DFT results

At the ωB97M-V/SMD//B3LYP-D4 level, aqueous Cd-Se scission with HF as the etching species (Cd(OH)(H2O)2-SeH cluster for CdSe) (3 additional explicit H₂O, etchant at 1 mol L⁻¹, path starting with binding of the new group at the metal center) (remark: this method missed its lab check; the change with temperature is unreliable; the metal has fewer neighbors than in many solids, so may react far more easily than its film; the metal may hold too few waters; ωB97M-V's barriers on metals are below measured ones) shows a free energy of activation ΔG_act (80 °C, max. rise from reactants or any prior minimum) of 60.7 kJ mol⁻¹ and a log10 of the per-bond transition state theory rate in s⁻¹ at 80 °C in 1 M etchant of 3.9.
At the HSE06 ΔSCF level, an O atom (bonded to 1 Si at 1.60 Å and 1 Hf at 1.93 Å with an angle of 130°; 2.8 Å from the defect's centre; 2.4 Å into the amorphous SiO2 from the SiO2/HfO2 interface nearest the channel's lower face) at interstitial H (charge -1; 2.0 Å into the amorphous SiO2 from the Si0.75Ge0.25/SiO2 interface at the channel's lower face) in a stack of HfO2/SiO2 on strained Si0.75Ge0.25(001) with the in-plane lattice constant of Si (remark: atoms' shifts narrowly missed their lab check; one small model of the interface; the alloy is an ordered stand-in; atoms move off their sites) shows an O 1s XPS chemical shift from the mean line inside the amorphous SiO2 on the top face of the channel in the defect-free stack of -1.87 eV.
According to r2SCAN on r2SCAN+rVV10 geometries, the reaction Si-CH3 + H2S → Si-SH + CH4 of one molecule with one Si-CH3 bond in OSG (SiCOH) with one methyl group per three Si atoms (modeled as Si30C10O55H30) (attack at the Si of one SiO3C1 unit, 1.84 Å bond picked for low final-state energy, leaving C attached to 3 H and 1 Si at 110°, 111° and 112° to this bond) (remark: barely checked against measurements; the glass is a bond-switching model; probably about 0.2 eV too low, to judge by coupled cluster on molecules) has a transition-state energy relative to the gas-phase molecule and pristine glass of 2.48 eV and an activation energy relative to the molecule's lowest-energy state next to the bond of 2.70 eV.
At the r2SCAN meta-GGA level, an In atom (neighbours O at 2.16, 2.23, 2.24, 2.27 and 2.29 Å; H at 1.86 Å; nearest metal Zn at 3.16 Å; 1.86 Å from the defect) at an O vacancy holding one H (charge +1; as H on metal; the missing O was bonded to 2 In and 2 Zn; nearest metals Zn at 2.2 Å, Zn at 2.3 Å, In at 2.3 Å, In at 2.6 Å and In at 3.0 Å) in a-InZnO (In:Zn = 2:1) (remark: such values missed their lab check, which had only other elements; a learned potential made the glass) shows a ¹¹⁵In quadrupolar coupling constant C_Q of -171 MHz and a ηQ of 0.82.